First-principles data

ScGa3O6 (P-6m2) was studied in DFT-r2SCAN, where its directionally averaged hole effective mass (harmonic mean) equals 0.678 m₀.
Within DFT-PBEsol, BaAl2Te4 (Cccm) is found to have a directionally averaged hole effective mass (harmonic mean) of 0.329 m₀, a Hill shear modulus of 14.84 GPa, a polycrystalline Young's modulus (Hill) of 37.02 GPa, a Voigt-Reuss-Hill Poisson ratio ν_VRH of 0.247 and a polycrystalline P-wave velocity of 3.010 km s⁻¹.
LiNbOsSi (F-43m) was studied in DFT-r2SCAN, where its directionally averaged hole effective mass (harmonic mean) equals 0.471 m₀.
Within DFT-PBEsol, NaInSeTe (I212121) is found to have a directionally averaged hole effective mass (harmonic mean) of 0.412 m₀, a Hill shear modulus of 5.69 GPa, a polycrystalline Young's modulus (Hill) of 15.60 GPa, a Voigt-Reuss-Hill Poisson ratio ν_VRH of 0.371 and a polycrystalline P-wave velocity of 2.538 km s⁻¹.